Calculations on C in an interstitial position in wurtzite aluminium nitride (charge state -2) with hybrid DFT (HSE06) (remark: from a small supercell, whose images affect the defect strongly) yield a dNN(C–N) of 1.52 Å, a k_stretch(C–N) for the nearest N of 21.4 eV/Å², a dNN(C–Al) of 1.80 Å, a k_stretch(C–Al) for the nearest Al of 22.0 eV/Å², a carbon–aluminum separation for the 2nd to 3rd closest neighbouring aluminum atoms of 1.90 Å and a radial force constant kr between C and each of the 2nd to 3rd closest neighbouring Al atoms of 12.0 eV/Å².